Crystal	Symmetry	Functional	Remark	Magnetization M [μB/atom]
AuB₁₆Bi₈O₄₈Sc₇	#2	r2SCANh	-	0.0
GaHfSe₃	#148	r2SCAN+rVV10	-	0.0
Bi₆NiRh₂	#58	r2SCAN	-	0.0
YNb2C3	P63/mmc	r2SCAN	-	0.0
Cr3C6Te4	P-3m1	r2SCAN	the magnetic order is undecided	0.8
Cu5TeS3	R3m	r2SCAN	-	0.0
MnHfO3	R-3	r2SCAN+U	-	0.0
double perovskite lanthanum magnesium titanate	-	PBEsol	-	0.0
Ca3(BO3)2	R-3c	r2SCAN	-	0.0
Al₂As₂Ba	#14	r2SCAN	-	0.0
Mg₆O₈Zr	#225	r2SCAN	-	0.0
BaCdO	P4/nmm	r2SCAN	-	0.0
cuprite cuprous oxide	-	r2SCAN+U+rVV10	-	0.0
CaAgMg2GaTe5	C2221	r2SCAN+rVV10	-	0.0
Al₂Ge₂NaNi₂O₁₂Sb	#146	r2SCAN+U	the magnetic order is undecided	0.2
Al₂SSi	#122	HSE06	-	0.0
Hf3Ge7TcSiF32	Pm	r2SCAN+rVV10	the magnetic order is undecided	0.1
AlCoRuSi	#4	r2SCAN	-	0.0
RbY3Te8	P21/c	r2SCAN+rVV10	-	0.0
Ir2TiAl	I4/mmm	OFR2	-	0.0
B₁₂CLi₂Si	#46	r2SCAN	-	0.0
Ba₄Be₄Ge₁₉	#217	r2SCAN	-	0.0
GaIr₂Mg₂	#139	r2SCAN	-	0.0
Ag₂₀Bi₂F₃₂RhTh	#121	r2SCAN	the magnetic order is undecided	0.1